Computed values

orthorhombic Cs2Y2MgZnSe6 [No. 38] / DFT (PBEsol) / hole mass (harmonic mean over directions) 0.504 m_e / shear modulus (Hill average) 15.35 GPa / Young's modulus (Hill average) 38.25 GPa / highest zone-centre vibration of the computed cell 336.0 cm⁻¹ / energy of mixing from CsYZnSe3 and CsYMgSe3 in the Cmcm structure 0.869 meV/atom / Poisson's ratio (Hill average) 0.246
orthorhombic CaZrO3 [No. 63] / r²SCAN+D3(BJ) / hole mass (harmonic mean over directions) 0.990 m_e
monoclinic Cu2MgSiS3Te [No. 8] / HISS (remark: doubtful) / hole mass (harmonic mean over directions) 0.742 m_e
Ba2CaSe3 [P-3m1] / LMBJ / hole mass (harmonic mean over directions) 0.654 m_e
orthorhombic Cd2Be2SSe3 [No. 38] / DFT (PBEsol) / hole mass (harmonic mean over directions) 0.306 m_e / shear modulus (Hill average) 27.96 GPa / Young's modulus (Hill average) 73.54 GPa / Poisson's ratio (Hill average) 0.315 / longitudinal speed of sound in a polycrystal 4.540 km/s
ScInS2 [R3m] / r²SCAN+rVV10 / hole mass (harmonic mean over directions) 0.302 m_e
Sc3In2Al2N7 [R-3m] / DFT (PBEsol) / hole mass (harmonic mean over directions) 0.571 m_e / shear modulus (Hill average) 139.7 GPa / Young's modulus (Hill average) 344.0 GPa / elastic constant C11 410.2 GPa / elastic constant C12 127.3 GPa
Mg3CdS3Se [Cm] / optB88-vdW / hole mass (harmonic mean over directions) 0.607 m_e
Cs2OsZnC6N6 [Fm-3m] / DFT-LDA / hole mass (harmonic mean over directions) 1.444 m_e
Cd2GeSiAsP3 [P1] / DFT (PBEsol) / hole mass (harmonic mean over directions) 0.188 m_e / shear modulus (Hill average) 36.33 GPa / Young's modulus (Hill average) 93.66 GPa / highest zone-centre vibration of the computed cell 456.5 cm⁻¹ / energy of mixing from Cd2GeSiP4 and Cd2GeSiAs4 in the I-4 structure 2.958 meV/atom / Poisson's ratio (Hill average) 0.289
YSbO4 [I41/a] / DFT (PBEsol) (remark: doubtful) / hole mass (harmonic mean over directions) 3.608 m_e
CdAt2 [R-3m] / r²SCAN+D3(BJ) (remark: doubtful) / hole mass (harmonic mean over directions) 0.767 m_e
trigonal SrAl2C2 [No. 164] / DFT-LDA / hole mass (harmonic mean over directions) 0.465 m_e
orthorhombic BeCd4Se3Te2 [No. 44] / DFT (PBEsol) / hole mass (harmonic mean over directions) 0.167 m_e / shear modulus (Hill average) 17.40 GPa / Young's modulus (Hill average) 46.85 GPa / Poisson's ratio (Hill average) 0.346 / longitudinal speed of sound in a polycrystal 3.617 km/s
monoclinic SbTeS [No. 12] / DFT (PBEsol) / hole mass (harmonic mean over directions) 0.236 m_e
tetragonal K3CdH5 [No. 140] / mBEEF / hole mass (harmonic mean over directions) 3.101 m_e
monoclinic Ba6Se3TeS2 [No. 12] / DFT (PBEsol) (remark: doubtful) / hole mass (harmonic mean over directions) 0.512 m_e
monoclinic Cd3ZnS3Te [No. 6] / GLLB-SC / hole mass (harmonic mean over directions) 0.337 m_e
hexagonal Hf2N2S [No. 194] / DFT (PBEsol) / hole mass (harmonic mean over directions) 0.422 m_e / shear modulus (Hill average) 80.44 GPa / Young's modulus (Hill average) 210.7 GPa / elastic constant C11 304.2 GPa / elastic constant C12 172.5 GPa
Ba3BSbO3 [P63/mmc] / DFT (PBEsol) (remark: doubtful) / hole mass (harmonic mean over directions) 0.618 m_e
trigonal BeCd2Se3 [No. 156] / DFT-LDA / hole mass (harmonic mean over directions) 0.231 m_e
tetragonal NaGaSe2 [No. 122] / r2SCAN meta-GGA / hole mass (harmonic mean over directions) 0.533 m_e
rhombohedral K5AuSb2 [No. 166] / r2SCAN meta-GGA (remark: doubtful) / hole mass (harmonic mean over directions) 0.957 m_e
Na3Sr3AsSb2 [P-62m] / rVV10 / hole mass (harmonic mean over directions) 0.216 m_e / shear modulus (Hill average) 22.91 GPa / Young's modulus (Hill average) 55.32 GPa / elastic constant C11 57.62 GPa / elastic constant C12 15.91 GPa
trigonal Li2BaCaAs2 [No. 164] / DFT (PBEsol) / hole mass (harmonic mean over directions) 0.180 m_e / shear modulus (Hill average) 33.08 GPa / Young's modulus (Hill average) 79.16 GPa / elastic constant C11 94.37 GPa / elastic constant C12 18.79 GPa
rhombohedral ordered PbS0.4Se0.6 [No. 160] / DFT-LDA / hole mass (harmonic mean over directions) 0.542 m_e
monoclinic Al3PAsSb [No. 8] / HSE06 hybrid DFT (remark: doubtful) / hole mass (harmonic mean over directions) 0.403 m_e
rhombohedral Pb3Zn2Te5 [No. 160] / r²SCAN+rVV10 / hole mass (harmonic mean over directions) 0.665 m_e
orthorhombic AlInGa2O4F4 [No. 38] / r2SCAN meta-GGA (remark: doubtful) / hole mass (harmonic mean over directions) 3.155 m_e
orthorhombic K5H4Cl [No. 71] / HSE06 hybrid DFT (remark: doubtful) / hole mass (harmonic mean over directions) 2.424 m_e
monoclinic BaSr2CaSeS3 [No. 6] / optB88-vdW / hole mass (harmonic mean over directions) 0.496 m_e / energy of mixing from BaSr2CaSe4 and BaSr2CaS4 in the P2/m structure 11.28 meV/atom
cubic SrNbOsGa [No. 216] / MN15-L / hole mass (harmonic mean over directions) 0.412 m_e